Calculated properties

According to PBEsol on HSE06 geometries, Zn incorporated on the Al sublattice neighboring Y incorporated on the Al sublattice in aluminium nitride (AlN) (charge +1, spin 1, about C1 symmetry, nucleus: N with 2 Al at 1.87 to 1.93 Å, 1 Zn at 1.96 Å and 1 Y at 2.18 Å, with the most spin) has an a_iso(¹⁴N) of 7.70 MHz, a nitrogen-14 anisotropic hyperfine parameter (A∥ − a)/2 of 9.14 MHz, a ¹⁴N quadrupole coupling constant e²qQ/h of 2.43 MHz and a Voronoi spin population of the atom of 0.455 electrons.